DFT results

Q: What does r²SCAN+rVV10 give for antipolar orthorhombic (Pbca) Hf₀.₅Zr₀.₅O₂ doped with 6.25 cat.% Sc, charge-compensated by oxygen vacancies on 1.56% of the O sites (in-plane cell vectors of the polar phase's (111) plane scaled by -1% biaxial strain, own orientation of lowest energy, one special quasi-random Hf₁₅Zr₁₅Sc₂O₆₃ cell)?
A: The Bader charge of Sc (average) is 2.11 e, the Bader charge of Hf (average) is 2.72 e, the Bader charge of Zr (average) is 2.69 e and the Bader charge of O (average) is -1.35 e.

Task: estimate the r²SCAN+rVV10 result for antipolar orthorhombic (Pbca) ZrO₂ doped with 6.25 cat.% Sc, charge-compensated by oxygen vacancies on 1.56% of the O sites (in-plane cell vectors of the polar phase's (001) plane scaled by +1% biaxial strain, own orientation of lowest energy, one special quasi-random Zr₃₀Sc₂O₆₃ cell).
Answer: Bader charge of Sc (average) 2.12 e, Bader charge of Zr (average) 2.69 e and Bader charge of O (average) -1.35 e